Formula; Space group; System; Theory; Superconducting temperature by anisotropic Eliashberg theory in r2SCAN, with any correction for spin-orbit coupling [K]
RhGe; Pnma; spin-orbit: if heavy; anisotropic Eliashberg theory in r2SCAN; 2.4
B19 MoRh; Pmma; spin-orbit: if heavy; anisotropic Eliashberg theory in r2SCAN; 4.7
Tc₇MoZr₄; P-3m1, trigonal; spin-orbit: if heavy; anisotropic Eliashberg theory in r2SCAN; 15.0
TiScN₂; R-3m, rhombohedral; spin-orbit: if heavy; anisotropic Eliashberg theory in r2SCAN; 2.1
Zr₁₁N₁₂; P-3m1, trigonal; spin-orbit: if heavy; anisotropic Eliashberg theory in r2SCAN; 9.2
TiZr₃N₄; C2/m, monoclinic; -; anisotropic Eliashberg theory in r2SCAN; 13.0
Ti4SiN3; P63/mmc; -; anisotropic Eliashberg theory in r2SCAN; 7.1
AlB2-type NbB₂; -; -; anisotropic Eliashberg theory in r2SCAN; 13.1
Ba₃O₂; P4/nmm, tetragonal; spin-orbit: if heavy; anisotropic Eliashberg theory in r2SCAN; 0.3
ZrSc₃N₄; Pm-3m, cubic; spin-orbit: if heavy; anisotropic Eliashberg theory in r2SCAN; 0.0
ScGa; Pm-3m; spin-orbit: if heavy; anisotropic Eliashberg theory in r2SCAN; 0.0
Zn₂Zr₅; I4/mmm, tetragonal; spin-orbit: if heavy; anisotropic Eliashberg theory in r2SCAN; 4.8
Al₇Li; Fm-3m, cubic; spin-orbit: if heavy; anisotropic Eliashberg theory in r2SCAN; 0.6
MoZr₅; C2/m, monoclinic; spin-orbit: if heavy; anisotropic Eliashberg theory in r2SCAN; 8.7
Zr₇N₈; Fm-3m, cubic; spin-orbit: if heavy; anisotropic Eliashberg theory in r2SCAN; 3.9
Cu₃Ni; Pm-3m, cubic; -; anisotropic Eliashberg theory in r2SCAN; 0.0